Compound	Symmetry	Case	Theory	Result
iron chromium oxide FeCr2O4	I41/amd	-	r2SCAN+U	overpotential of oxygen evolution 0.71 V; free energy of the step from OH to O 1.44 eV; free energy of adsorbed OH -0.01 eV; distance from 1.6 eV of the free energy of the step from OH to O 0.16 eV
molybdenum ruthenium osmium silicide Mo4RuOsSi2	P4mm	-	DFT-PBEsol	shear modulus 109 GPa; Young's modulus 287 GPa
Co9Se6S2	Fm-3m	-	DFT-r2SCAN	shear modulus 61 GPa; Young's modulus 135 GPa
barium rhodium oxide Ba4Rh6O19	I23	(321) surface	DFT-r2SCAN	surface energy 0.96 J/m2
lutetium aluminum oxide LuAlO3	Ia-3	neutral point defect V_Lu, under lutetium-rich conditions	DFT-r2SCAN	defect formation energy 14.40 eV
strontium nickel tin oxide Sr7NiSn8O24	P4mm	-	r2SCANh	net moment 0.00 μB/atom
stannite-type Cu2ZnSiTe4	-	-	r2SCAN, under hydrostatic pressure	bulk modulus under hydrostatic pressure 57 GPa
Sn2ClF5	P1	-	DFT-HSE06	theoretical least direct gap 4.55 eV
LaScSe3	Pnma	(001) surface	r2SCAN+rVV10	surface energy 0.83 J/m2
copper gallium oxide Cu2Ga4O7	C2/m	-	r2SCAN+U	net moment 0.00 μB/atom
PbLa3Sb4Se4S8	Pm	-	r2SCAN+rVV10	net moment 0.00 μB/atom
Cs2In6Ge3Te14	P-3m1	-	r2SCAN+rVV10	energy of formation -0.50 eV/atom
cesium lithium copper telluride Cs2Li2Cu2Te3	I-4m2	(001) surface	r2SCAN+rVV10	semilocal ionisation energy 1.14 eV; semilocal electron affinity 0.08 eV
indium aluminum antimonide InAlSb2	Pna21	(320) surface	r2SCAN+rVV10	surface energy 0.59 J/m2
bismuth indium selenide BiInSe3	P321	-	r2SCAN+rVV10	barrier to sliding 0.60 meV/Å²; barrier to sliding, at the harder gap if there are two 0.64 meV/Å²
terbium copper aluminum silicide Tb3Cu3AlSi2	Cmc21	-	DFT-r2SCAN	energy of formation -0.62 eV/atom
ZrTiFeNiSb2	R3m	-	r2SCAN+rVV10	volume 17.7 Å³/atom
SrAs2O6	P63/mcm	-	DFT-HSE06	theoretical least direct gap 5.97 eV; density 4.97 g/cm³; energy above competing phases -81 meV/atom
Mg4Cd4O(O2)F12	R3m	(11-20) surface	r2SCAN+rVV10	surface energy 0.85 J/m2
potassium barium niobium oxide K2Ba5Nb8O26	C2/m	-	DFT-r2SCAN	bulk modulus 51 GPa
rhodium vanadium oxide RhVO4	P21	-	r2SCAN+U	net moment 0.00 μB/atom
mercury tin selenide HgSn3Se7	R-3	-	r2SCAN+rVV10	energy of formation -0.39 eV/atom
strontium platinum carbide SrPtC4	P6/mmm	-	DFT-r2SCAN	net moment 0.00 μB/atom
Ti2WRu5B2	P4/mbm	(210) surface	DFT-r2SCAN	surface energy 3.04 J/m2